DFT results

Q: What does r²SCAN+rVV10 give for a (001) slab of Sn₂Te₅ in C2/m (terminated by a half layer of Te over Te and Sn)?
A: The out-of-plane displacement of outer tellurium atoms (positive away from the slab centre) is 0.19 Å.

Q: What does r2SCAN meta-GGA give for the (001) surface of La2IrPd3Ga4 in P-4m2 (ending in La over Pd)?
A: The work function φ is 2.21 eV.

Task: estimate the HSE06 hybrid DFT result for the F_O–B_Si pair in sinoite (N₂OSi₂) (remark: the host may rearrange around F_O(0)).
Answer: pair binding energy for neutral pair from neutral constituents (isolated defects minus complex) 6.22 eV

Task: estimate the r²SCAN with HSE06 band edges result for the Hᵢ defect in Ge₃O₈Si in P3₂21 (at the allowed chemical potentials that minimize its formation energy).
Answer: formation energy (EF = Eg/2) 0.46 eV

Q: What does r²SCAN with HSE06 band edges give for the Ta_Zr defect in O₇P₂Zr in Pnnm (remark: further charges may be stable; The perfect crystal gains by a distortion that a defect or a carrier set off in another calculation, so it is probably unstable at 0 K, and these numbers are for the undistorted form)?
A: The number of unpaired electrons in the +1 charge state is 0.00 and the number of unpaired electrons in the 0 charge state is 1.

Task: estimate the r²SCAN+rVV10 with HSE06 band edges result for the V_Te defect in BeCd₃Te₄ in P4̄3m.
Answer: (+2/0) level relative to the valence band maximum 0.54 eV, (+2/0) level's depth below the conduction band minimum 1.55 eV, (0/-2) level relative to the valence band maximum 1.74 eV and (0/-2) level's depth below the conduction band minimum 0.36 eV

Q: What does r2SCAN meta-GGA give for a (001) slab of B11 CuTi (terminated by Cu over Ti)?
A: The surface energy σ is 2.02 J/m².

Q: What does r²SCAN with HSE06 band edges give for the N_O defect in OZn in P6₃mc (Wyckoff position 2b at (1/3, 2/3, 0.96)) (remark: further charges may be stable)?
A: The emission FWHM at 300 K for hole capture in charge state -1 is 0.39 eV.

Q: What does r2SCAN meta-GGA give for a (111) slab of zincblende CoN (terminated by Co over N)?
A: The work function φ is 4.46 eV.

Task: estimate the r2SCAN meta-GGA result for a (0001) slab of MnSn in P6/mmm (terminated by Mn₃Sn over 2 Sn and, on the other side, terminated by 2 Sn over Mn₃Sn).
Answer: mean surface energy γ 0.85 J/m² and tensile surface stress averaged over both faces and all in-plane directions 0.8 N/m

Task: estimate the r²SCAN with HSE06 band edges result for the Br_S defect in PbFCl-type FNdS (remark: further charges may be stable; 4f levels left out).
Answer: (+1/0) level relative to the valence band maximum 2.13 eV and donor ionization energy (+1/0) 0.02 eV

Task: estimate the r2SCAN meta-GGA result for a (211) slab of B₁₆Ir₁₉Mg₁₀ in I4̄3m (terminated by B over B and Mg₂Ir₂).
Answer: work function φ 4.63 eV

Task: estimate the HSE06 hybrid DFT result for the V_Cu defect in AsCuGa₂Se₂ in I4̄m2.
Answer: acceptor ionization energy (0/-1) 0.05 eV and (0/-1) level's depth below the conduction band minimum 0.83 eV

Q: What does r²SCAN with HSE06 band edges give for the Geᵢ defect in zincblende GeSi?
A: The zero-phonon line for hole capture in charge state +1 is 0.55 eV, the E_rel (h⁺ capture at q = +1) is 0.10 eV, the PL peak position for radiative hole capture by the +1 charge state is 0.45 eV and the emission FWHM at 300 K for hole capture in charge state +1 is 0.17 eV.

Task: estimate the r²SCAN+rVV10 result for the (100) surface of LaSbTe in P4/nmm (ending in half a plane of LaSbTe over LaSbTe).
Answer: out-of-plane displacement of outer lanthanum atoms (positive away from the slab centre) -0.29 Å, out-of-plane displacement of outer antimony atoms (positive away from the slab centre) -0.27 Å and out-of-plane displacement of outer tellurium atoms (positive away from the slab centre) 0.15 Å

Task: estimate the r2SCAN meta-GGA result for a (100) slab of AlMgO₅P in P2₁/c (terminated by Mg over O).
Answer: offset of occupied surface levels above the VB edge 0.56 eV, surface LUMO depth below the bulk conduction band minimum 0.10 eV and average surface stress (fxx + fyy)/2 (positive in tension) 1.1 N/m

Task: estimate the DD-RSH-CAM result for the V_N defect in CCa₄N₄ in Pnma (Wyckoff site 4c, atomic coordinates 0.5, 0.25, 0.62) (remark: further charges may be stable).
Answer: (+3/+2) level relative to the valence band maximum 0.12 eV, (+3/+2) level's depth below the conduction band minimum 3.30 eV, (+2/+1) level relative to the valence band maximum 1.49 eV and (+2/+1) level's depth below the conduction band minimum 1.93 eV

Task: estimate the r²SCAN+rVV10 result for a (101̄) slab of Bi₄Sb₃Te in Pm (terminated by Bi over BiSb₂).
Answer: work function φ 4.21 eV

Q: What does r2SCAN meta-GGA give for Hf₃O₈Zr in I4̄2m?
A: The Hf–O nearest-neighbor distance is 2.06 Å and the Zr–O nearest-neighbor distance is 2.07 Å.

Q: What does r²SCAN with HSE06 band edges give for the V_Ti defect in Li₂O₁₃Ti₆ in C2/m (4i site at (0.23, 0, 0.77)) (remark: further charges may be stable)?
A: The ZPL energy for electron capture by the -1 charge state is 2.35 eV, the Franck–Condon shift for electron capture at charge -1 is 1.47 eV, the mean energy of the phonons coupled to electron capture by a center of charge -1 is 81 meV, the lower bound on the Huang–Rhys factor S for electron capture in charge state -1 is 18.3, the classical CC-diagram barrier to nonradiative electron trapping by a defect of charge -1 is 0.13 eV and the emission peak energy for radiative electron capture in charge state -1 is 0.88 eV.

Task: estimate the r²SCAN+rVV10 with HSE06 band edges result for Mg₃SeTe₂ in Cc.
Answer: p-type Fermi-level pinning energy relative to the valence band maximum 0.31 eV and n-type doping limit (E_CBM − EF) -0.30 eV

Q: What does r²SCAN with HSE06 band edges give for Mn on Mg's site in MgBeSe2 in I-42d (remark: Its formation energy is below zero at every Fermi level, so either the crystal takes up this defect in bulk, or a competing phase that would limit it isn't listed)?
A: The (+1/0) level relative to the valence band maximum is 0.29 eV and the donor ionization energy (+1/0) is 3.35 eV.

Q: What does HSE06 hybrid DFT give for a (110) slab of BS₃Sm in Pna2₁ (terminated by B over 2 S, from the bulk band edges) (remark: 4f levels left out)?
A: The ionization potential (IP) is 6.98 eV.

Q: What does r2SCAN meta-GGA give for a (100) slab of C₇Y₄ in P2₁/c (terminated by C over C (out of YC), Y (out of YC), C, 2 Y, C, C (out of YC), Y (out of YC) and 2 C)?
A: The average surface stress (fxx + fyy)/2 (positive in tension) is 0.6 N/m.